First-principles data

compound, symmetry, functional, remark, result
La2Ni3Al9, "C2/c, No. 15", r²SCAN, -, minimum Ni–Al interatomic distance 2.54 Å; minimum La–Al interatomic distance 3.01 Å
NdCoGe, P4/nmm, r²SCAN, "metallic, and in good metals electrons carry most of the heat", ratio of bulk to shear moduli (K/G) 1.70; P-wave velocity VP 4.24 km s⁻¹; transverse wave speed cT 2.43 km s⁻¹; average acoustic velocity 2.70 km s⁻¹; Debye temp. 296 K; theoretical minimum κL 0.68 W/(m K)
Au3SiBi, Pmn21, r²SCAN, -, width of the hyperbolic region 0.00 eV; avg. Im ε_inter for λ from 800 to 2500 nm 45
Sr3Ag7Al2, "R-3m, No. 166", r²SCAN, -, Fermi-level DOS projected onto Sr 4d orbitals (per eV per Sr atom) 0.80; Fermi-level DOS projected onto Ag 4d orbitals (per eV per Ag atom) 0.048; Fermi-level DOS projected onto Al 3p orbitals (per eV per Al atom) 0.50
NbFe4In, "F-43m, No. 216", r²SCAN, -, real part of the dielectric constant at a wavelength of 633 nm 2.9; Im(ε) at 633 nm 25
C14H12Ag2N2O4, "C2/c, No. 15", r2SCAN+rVV10, -, electron effective mass 4.30 m₀
FrAsBrF3, "C2/m, No. 12", r²SCAN, -, E_f -2.2 eV per atom
ScHfPd2, "P4/mmm, No. 123", r²SCAN, -, Fermi-level DOS projected onto Sc 3d orbitals (per eV per Sc atom) 0.80; Fermi-level DOS projected onto Hf 5d orbitals (per eV per Hf atom) 1.19; Fermi-level DOS projected onto Pd 4d orbitals (per eV per Pd atom) 0.25
CaCoHf2N4, "Cmcm, No. 63", r²SCAN, -, c-axis hole effective mass 1.6 m₀; effective mass of holes in the a direction 2.8 m₀; b-axis hole effective mass 3.0 m₀
Bi2AsS, "R-3m, No. 166", r2SCAN+rVV10, -, width of the hyperbolic region 0.00 eV; avg. Im ε_inter for λ from 800 to 2500 nm 37
Mn(HSO4)2, "P2_1/c, No. 14", r2SCAN+U, -, effective mass of holes in the a direction 3.7 m₀
KTi2F7, "P2/m, No. 10", r2SCAN+U, -, electron effective mass 5.20 m₀
Ti3V3Ga2, R32, r²SCAN, -, stiffness matrix element C11 218 GPa; stiffness matrix element C12 85.3 GPa; stiffness matrix element C13 73.4 GPa; stiffness matrix element C33 215 GPa; stiffness matrix element C44 74.8 GPa; stiffness matrix element C14 9.5 GPa
AuAlTe2, I-42m, r2SCAN+rVV10, -, minimum Au–Te interatomic distance 2.56 Å; minimum Al–Te interatomic distance 2.70 Å
Mg3Co2Ga3, "Pnma, No. 62", r²SCAN, -, calculated VBM–CBM gap 0.0 eV
Sc2Ni2Zn3, C2/m, r²SCAN, -, absorption cross section per unit volume of a small sphere in water from 400 to 700 nm 18 μm²/μm³; absorption cross section per unit volume of a small sphere in water from 700 to 1350 nm 4.7 μm²/μm³